When ordered Si0.25Ge0.75C (Pm-3m) is calculated with DFT-PBE (remark: doubtful: the cell and its end members may not have kept one structure), the excess enthalpy over a mechanical mixture of Fm-3m GeC and Fm-3m SiC is 52.94 meV per atom.